A neutral B interstitial in tetragonal Ni6SiS2 (I4mm) (36-atom cell, from the pure elements) was studied in r2SCAN, where its ΔEf equals 0.51 eV.

A neutral Al vacancy in orthorhombic AlBP2 (Pmn2_1) (32-atom cell, from the pure elements) was studied in HSE06 (remark: doubtful: it includes the strain energy of another functional's geometry), where its ΔEf equals 3.26 eV.

Within r2SCAN, a neutral Ta vacancy in monoclinic TaPt4 (C2/m) (30-atom cell, Pt-rich) is found to have a ΔEf of 1.50 eV.

Within SevenNet-0 (machine-learned potential), a neutral Sc vacancy in tetragonal ScAsS (P4/nmm) (48-atom cell, from the pure elements) is found to have a ΔEf of 4.34 eV.

A neutral H interstitial in cubic MgPt6Pd (Fm-3m) (32-atom cell, from the pure elements) was studied in r²SCAN+SOC, where its ΔEf equals 0.52 eV.

Neutral antisite Mo on the Ag sublattice in a sheet of Ag2MoBr6 (36-atom cell, from the pure elements) was studied in LDA (remark: doubtful: it includes the strain energy of another functional's geometry), where its ΔEf equals 0.24 eV.

A neutral P vacancy (site 2 of 2) in orthorhombic CaPtP (Pmc2_1) (24-atom cell, from the pure elements) was studied in PET-OMat-S (machine-learned potential), where its ΔEf equals 2.33 eV.

Neutral antisite Sn on the vanadium sublattice in tetragonal Ta3V4Sn (P4/mmm) (32-atom cell, from the pure elements) was studied in r2SCAN, where its ΔEf equals 1.08 eV.